Simulation summary

[LC-ωPBE] a Si dangling bond (backed by two O and one Si) near the interface of SiO2 on Si(111), 1.4 Å into the amorphous SiO2 from interface 1, total charge 0, reaction: Si• + NH3 → Si-NH2 + H (remark: one path at one site in one model; the released atom ends up bonded, not free; an end point may not be fully relaxed; the path dips below its end; not checked against measurements): ΔE_rxn = -0.86 eV
[scalar-relativistic Hartree-Fock] Kr + Pt system (two neutral atoms in free space), lowest electronic state found, head-on collision, by centre-of-mass energy (remark: not checked against measurements; lacks spin-orbit coupling, which matters here): minimum approach distance at an energy of 1 eV = 2.428 Å, minimum approach distance at an energy of 3 eV = 2.028 Å, minimum approach distance at an energy of 10 eV = 1.722 Å, minimum approach distance at an energy of 30 eV = 1.466 Å, minimum approach distance at an energy of 100 eV = 1.187 Å
[DFT-r2SCAN] W (Im-3m), under a constant hydrostatic tension of 2 GPa, in tension along [111], other stresses relaxed, stress and strain counted from the hydrostatic state: volume strain ε_V in tension at ε = 1% = 0.4 %, volume strain ε_V in tension at ε = 2.5% = 1.0 %, volume strain ε_V in tension at ε = 5% = 2.0 %, volume strain ε_V in tension at ε = 7.5% = 3.0 %, volume strain ε_V in tension at ε = 10% = 4.0 %, volume strain ε_V in tension at ε = 12.5% = 5.1 %
[HSE06 on r²SCAN geometries] amorphous phase of InGaZnO4 (3 K/ps quench), O atom (bonded to 1 In, 1 Ga and 1 Zn at 1.85 to 2.09 Å), defect-free, quenched sample 4 (remark: such values missed their lab check; a learned potential made the glass): C_Q(¹⁷O) = 5.61 MHz
[DFT-r2SCAN] ZB gallium arsenide, Zr-for-Ga substitution, charge +1: off-centre shift of zirconium relative to the lattice site = 0.00 Å
[r²SCAN+rVV10] non-crystalline Si3N4, one He atom, at one cell's lowest site, centred 2.7 Å from the nearest atom of the undisturbed glass, closest contact He to N 2.71 Å, at rest (remark: a learned potential made the glass): net Bader charge of the helium atom = -0.03 e, greatest distance moved by any atom of the glass = 0.01 Å, deformation energy of the glass = 0.00 eV
[scalar-relativistic LDA] F + Rb system (two neutral atoms in free space), lowest electronic state found, relative to the separate atoms (remark: not checked against measurements): pair interaction energy at an interatomic distance of 1 Å = 47.66 eV, pair interaction energy at an interatomic distance of 1.1 Å = 28.63 eV, pair interaction energy at an interatomic distance of 1.2 Å = 17.14 eV, pair interaction energy at an interatomic distance of 1.3 Å = 9.750 eV, pair interaction energy at an interatomic distance of 1.4 Å = 4.664 eV, pair interaction energy at an interatomic distance of 1.5 Å = 1.041 eV
[scalar-relativistic MP2] an isolated pair of neutral Se and Cd atoms, lowest electronic state found, relative to the separate atoms (remark: not checked against measurements): pair interaction energy at an interatomic distance of 2.4 Å = -0.844 eV
[rev-vdW-DF2] an adlayer of atomic C on Al/Rh-terminated RhAl(110), 1.01 nm² cell (remark: not checked against measurements): integral formation energy per adsorbate at 1.0 nm⁻², CH4(g)/H2(g) references = 2.84 eV, integral formation energy per adsorbate at 4.0 nm⁻², CH4(g)/H2(g) references = 2.97 eV, integral formation energy per adsorbate at 5.9 nm⁻², CH4(g)/H2(g) references = 3.20 eV
[one-shot HSE06 on r²SCAN+rVV10 orbitals and geometries] freestanding (011)-oriented ZrO2 thin film 8 cation layers thick, cut from the ferroelectric orthorhombic Pca2_1 phase, polar axis c, with 1 × (Cl⁻ added on the positive face and H⁺ added on the negative face) per 38 Å² cell (remark: not checked against measurements; rough, as the bare film leaves this phase): reaction energy relative to the bare film per pair of charges added to the surfaces, with uptake of HCl (negative if favorable) = -0.982 eV
[r²SCAN-D4//ωB97X-D3(BJ)] gas-phase dissociative electron attachment e⁻ + Ru(allyl)Br(CO) → RuBr(CO) + allyl⁻ (remark: not checked against measurements; a ground state's spin is unsure): minimum energy thermochemically required for the reaction at 0 K = 3.01 eV
[detailed balance with unit sticking on rev-vdW-DF2] CH4 adsorbed on Si-terminated NbSi2(10-12) (remark: this method missed its lab check on binding energies): log10 of the thermal desorption rate constant k_des in s⁻¹ at 200 °C = 11.4, log10 of the thermal desorption rate constant k_des in s⁻¹ at 300 °C = 11.5, log10 of the thermal desorption rate constant k_des in s⁻¹ at 400 °C = 11.5
[RPBE + transition-state theory with r²SCAN vibrations] palladium silicide (P-62m), Si self-interstitial (remark: the same calculation in r2SCAN missed its lab check on diffusion in compounds; the barrier is too low for transition-state theory; the vibrations may not be converged with the k-points; the crystal distorts easily, so it may depend on the cell; may be far off, as the crystal is nearly unstable): lg D of the migrating defect in the [001] direction (c axis), D in cm² s⁻¹, 300 °C = -3.6
[RPBE] S at the Σ9 (111)/(-1-15)[1-10] asymmetric tilt grain boundary in fcc Cu, 1.0 solute atoms per nm² (remark: the same calculation in r2SCAN missed its lab check; a lower structure may exist): energy change on moving the solute from its most stable bulk Cu site to the most stable segregation site (negative if bound) = -0.54 eV
[HSE06 on r²SCAN+rVV10 geometries] Ti:Hf0.5Zr0.5O2 in the non-polar Pbcn phase, 18.8% Ti on cation sites, stress-free, one quasi-random Hf13Zr13Ti6O64 cell (remark: not checked against measurements): HOMO energy relative to the polar Pca2_1 phase, anion-aligned = -0.34 eV, conduction-band-minimum shift from the polar Pca21 phase's value, anion-aligned = 0.25 eV
[rev-vdW-DF2] adsorbed layer of CHC on Si-terminated CoSi2(111), 1.12 nm² cell (remark: not checked against measurements; the surface itself rearranges; at best metastable in rev-vdW-DF2; may be far too high, as forms that rebuild the surface were set aside): integral formation energy per adsorbate at 13.5 nm⁻², CH4(g)/H2(g) references = 3.90 eV
[HSE06 (partly with r²SCAN force constants) + T-matrix and Boltzmann transport] cubic aluminum arsenide, Sb-for-Al substitution, neutral (remark: the same calculation in r2SCAN missed its lab check; from a small supercell, whose images affect the defect strongly; the force constants are rough): κ_L at 300 K with 1 × 10¹⁷ defects/cm³ = 98.8 W m-1 K-1, lattice thermal conductivity at 300 K for a defect concentration of 1 × 10¹⁸ cm⁻³ = 90.6 W m-1 K-1, κ_lat(300 K) at a defect concentration of 1×10¹⁹ cm⁻³ = 60.8 W m-1 K-1, phononic thermal conductivity at 300 K with 1 × 10²⁰ defects per cubic centimeter = 22.4 W m-1 K-1, κ_L at 300 K with 1 × 10²¹ defects/cm³ = 6.06 W m-1 K-1
[PBE0-D3(BJ)] gas-phase reaction InMe2(OtBu) → InMe2(OH) + Me2C=CH2: absolute wavenumber of the transition state's imaginary normal mode = 1469 cm^-1, d(C-H) of the breaking bond in the transition state = 1.541 Å, d(O-C) of the breaking bond in the transition state = 1.712 Å, O-H distance of the forming bond at the TS = 1.132 Å
[HISS] ferroelectric orthorhombic hafnium oxide, F-for-O substitution, on the O site with 3 Hf neighbours at a mean 2.10 Å, net spin 1 μB at charge 0 and 0 μB at charge -1, in a metastable form at charge 0 (remark: one charge is never the lowest (negative U); such values missed their lab check): structural relaxation energy of the q = 0 state from the atomic positions of the q = -1 state = 1.49 eV, Huang–Rhys factor S for relaxation in charge state 0 from the geometry of charge state -1 = 65, effective phonon energy ħΩ in charge state 0, along the 0/-1 configuration coordinate = 20 meV, structural relaxation energy of the q = -1 state from the atomic positions of the q = 0 state = 1.09 eV, Huang–Rhys factor S for relaxation in charge state -1 from the geometry of charge state 0 = 40, effective phonon energy ħΩ in charge state -1, along the 0/-1 configuration coordinate = 22 meV
[HSE06 on r²SCAN+rVV10 geometries] polar orthorhombic (Pca21) ZrO2 with Sr on 3.12% of the cation sites and compensating vacancies on 1.56% of the O sites, (111) film at -3% biaxial strain, one quasi-random Zr31SrO63 cell (remark: not checked against measurements): calculated electronic band gap (counting any defect levels) = 5.11 eV
[DFT-HSE06] α-quartz SiO2 (P3221), Al on Si's site next to As on Si's site, charge -1, spin 1/2, about C1 symmetry, nucleus: As with 4 O at 1.69 to 1.85 Å, part of the defect and with the most spin (remark: this charge is never the stable one; the isotropic part lacks core polarization; in a test radical the isotropic part was over 25% off the all-electron value): Fermi contact hyperfine constant of ⁷⁵As = 4055 MHz, b(⁷⁵As) (anisotropic hf term, A∥ = a + 2b) = 94.5 MHz
[B2GP-PLYP-D3(BJ)//ωB97X-D3(BJ)] the gas-phase dissociative electron attachment e⁻ + SiCl(OH) → Si(OH)⁻ + Cl (remark: not checked against measurements): minimum energy thermochemically required for the reaction at 0 K = 4.24 eV
[ωB97X-D3(BJ)] gaseous POI, name: iodooxophosphorus: q_Hirshfeld(P) = 0.37 e, q_Hirshfeld(O) = -0.30 e, q_Hirshfeld(I) = -0.07 e
[r²SCAN (VASP)] InAs (F-43m), Tl on In's site at the intrinsic stacking fault on (111), charge 0: relaxation volume far from the fault = 3.3 Å³